Within rev-vdW-DF2, subsurface interstitial F under the Ni-terminated δ-Ni2Si(100) surface (axes b < a < c, 1.9 F atoms/nm², most stable site up to 2.15 Å deep) (remark: this method missed its lab check on pure metals; the clean slab may be magnetic) is found to have an absorption energy (F taken from gaseous HF minus ½ H2, negative if exothermic) of 2.45 eV.
Within rev-vdW-DF2, H at a subsurface interstitial site of Mo(111) (1.9 H nm⁻², minimum-energy subsurface site no deeper than 2.15 Å) (remark: this method missed its lab check on pure metals) is found to have an absorption energy (H taken from gaseous ½ H2, negative if exothermic) of 0.50 eV and an energy relative to H on the surface of 1.09 eV.
subsurface B_i beneath Si/Ti-terminated Ti$_{5}$Si$_{3}$(0001) (2.1 B nm⁻², minimum-energy subsurface site no deeper than 2.15 Å) was studied in rev-vdW-DF2 (remark: this method missed its lab check on pure metals), where its absorption energy (B taken from gaseous BH3 minus 3/2 H2, negative if exothermic) equals -2.63 eV and its energy relative to B on the surface equals -2.21 eV.
S at a subsurface interstitial site of Pt(111) (2.1 S nm⁻², minimum-energy subsurface site no deeper than 2.15 Å) was studied in RPBE on rescaled rev-vdW-DF2 geometries (remark: the same calculation in rev-vdW-DF2 missed its lab check on pure metals), where its absorption energy (S taken from gaseous H2S minus H2, negative if exothermic) equals 1.11 eV and its energy relative to S on the surface equals 2.66 eV.
Within BEEF-vdW on rescaled rev-vdW-DF2 geometries, N-terminated ε-TaN(10-11) with subsurface interstitial F (1.2 F nm⁻², minimum-energy subsurface site no deeper than 2.15 Å) (remark: the same calculation in rev-vdW-DF2 missed its lab check on pure metals; metastable, as a structure with a displaced host atom lies lower) is found to have an absorption energy (F taken from gaseous HF minus ½ H2, negative if exothermic) of 1.87 eV and an energy relative to F on the surface of 4.32 eV.